DFT results

Task: estimate the HSE06 ΔSCF on r²SCAN+rVV10 geometries result for an I atom (bonded to Si, and to Zr of the surface; accepting 2 H bonds from O) of intact adsorbed SiH2I2 on hydroxylated monoclinic ZrO2(-111), with 4.5 bridging OH per nm² (coverage 0.75 per nm²) (remark: its lab check passed, but had no case like this; at best metastable, as a reacted form is lower; a bond of the surface opens).
Answer: core-level I 3d5/2 binding energy (from the vacuum level of the adsorbate-free surface, calibrated to one measured line) 623.60 eV

Q: What does rev-vdW-DF2//r²SCAN+rVV10 give for the etch reaction 1/2 Cr2O3(s) + 3 CH3COOH(g) → Cr(CH3COO)3(g) + 1.5 H2O(g) of bulk crystalline Cr2O3 (R-3c) (remark: only r2SCAN+rVV10 has a lab check's verdict; the last uptake includes an O atom's return to its site)?
A: The overall reaction energy per atom removed is 0.51 eV.

Task: estimate the r²SCAN on HSE06 geometries result for a tantalum dopant on a hafnium site (TaHf) in ferroelectric orthorhombic hafnium(IV) oxide (charge -1, spin 1, about C1 symmetry, nucleus: O with 3 Hf at 2.14 to 2.20 Å and 1 Ta at 2.17 Å, 2.17 Å from the atom with the most spin) (remark: the electron may be partly the host's own).
Answer: quadrupole coupling eQVzz/h of ¹⁷O -1.05 MHz and net spin on the atom (in its Voronoi cell) 0.060 electrons

Q: What does PBEsol (partly with r²SCAN force constants) + T-matrix and Boltzmann transport give for Cr on In's site in zinc-blende InP (F-43m) (neutral, 3 unpaired electrons, 1e20 defects/cm³) (remark: the same calculation in r2SCAN missed its lab check; leaves out scattering by the defect's spin or reorientation; rough, as its electronic state depends on the k-points; sensitive to a small gap between the defect's levels)?
A: The mean phonon-defect scattering rate from the force-constant change alone (0.5 THz) is 7.3 ns⁻¹, the mean phonon-defect scattering rate from the force-constant change alone (1 THz) is 230 ns⁻¹, the mean phonon-defect scattering rate from the force-constant change alone (1.5 THz) is 49 ns⁻¹, the mean phonon-defect scattering rate from the force-constant change alone (2 THz) is 54 ns⁻¹ and the mean phonon-defect scattering rate from the force-constant change alone (3 THz) is 5.6 ns⁻¹.

Q: What does r²SCAN+rVV10 on rev-vdW-DF2 geometries give for an ordered monolayer of the alcohol C18H38O (R-OH → RO* + ½ H2, R = octadecyl) on clean platinum (111) surface (remark: not checked against measurements; a small difference, which magnifies errors)?
A: The reaction energy per added molecule (on going from 3.75 to 4.28 per nm², negative if favourable) is -0.4 eV and the reaction energy per added molecule (on going from 4.28 to 5.00 per nm², negative if favourable) is -1.1 eV.

Q: What does PBEsol ΔSCF on r²SCAN+rVV10 geometries give for a Cl atom (bonded to Si of the surface) of reacted WCl6 (split into Cl5W (on Co and Si) and Cl (on Si)) on clean CoSi2(111) with the surface stacking sequence Si/Co/Si (coverage 0.91 per nm²) (remark: not checked against measurements; other products may be lower)?
A: The core-level Cl 2p3/2 binding-energy shift (relative to Cl bonded to W in gaseous WCl6, after adding the adsorbate-free surface's work function) is -2.14 eV.

Task: estimate the r²SCAN+rVV10 result for the reaction Ni(CO)* + CO(g) → Ni(CO)2* at the added Ni atom (originally bonded to 3 Ni) on Ni(111) with an adatom (1.30 nm² cell) (remark: not checked against measurements).
Answer: reaction energy of the ligand's uptake -2.25 eV

Task: estimate the HSE06-D3(BJ) result for the band of the wag of NH2 bonded to Si (mixed with the motion of the slab's own bonds; 6 modes per cell) on β-phase Si3N4 (10-10) surface with areal densities of 4.5 NH2/nm² and 4.5 NH/nm² (1.3 nm² cell) (remark: such values missed their lab check in r2SCAN+rVV10; less sure, as it couples to atoms that were held).
Answer: harmonic wavenumber (intensity-weighted mean) 713 cm-1